DFT results

We ran r2SCAN+rVV10 on an m-Hf0.5Zr0.5O2 (110) slab in vacuum (P21/c, 8 cation layers) (Hf planes alternating with Zr planes, each surface with 3 excess O bound as peroxo species per 38 Å² cell) (remark: not checked against measurements) and found that its average bond length of 3-fold coordinated O at the surface with the lower vacuum level is 2.07 Å, its ⟨q_Bader⟩ of O bound to 3 cations at the lower-E_vac surface is -1.27 e, its mean bond length of peroxide O bound to 1 cation (at the face with the lower vacuum level) is 2.04 Å, its mean Bader charge of peroxide O bound to 1 cation (at the face with the lower vacuum level) is -0.57 e, its mean bond length of peroxide O bound to 2 cations (at the face with the lower vacuum level) is 2.18 Å and its mean Bader charge of peroxide O bound to 2 cations (at the face with the lower vacuum level) is -0.65 e.